Computed values

Calculations on the (010) surface of KSnH (P21/m) (11.4 Å film) with r²SCAN yield a calculated band gap of 0.4 eV. With MS1, we obtain for Rb5TlCl2Br4 (Cm) a calculated band gap of 4.5 eV. With HSE, we obtain for the (010) surface plane of TaSi₂C₃ (Cmc2₁, orthorhombic) (8.5 Å thick) a calculated band gap of 0.0 eV. Calculations on a (110) film of AuAg8 (about 12 Å thick ({100} on the underlying cubic axes)) with DFT-LDA yield a calculated band gap of 0.0 eV. Calculations on the (100) surface plane of Cd₂HgTe₃ (Pmn2₁, orthorhombic) (9.2 Å thick) with HSE yield a calculated band gap of 1.8 eV. Calculations on the (100) surface plane of BaSrZr₂O₆ (I4̄2m, tetragonal) (5.8 Å thick) with TPSS yield a calculated band gap of 3.9 eV. With GAM, we obtain for SrCaSi (P-62m) a calculated band gap of 0.0 eV. Calculations on the (001) surface of IrRh8 (I4/mmm) (3.8 Å film) with GGA-PBEsol yield a calculated band gap of 0.0 eV.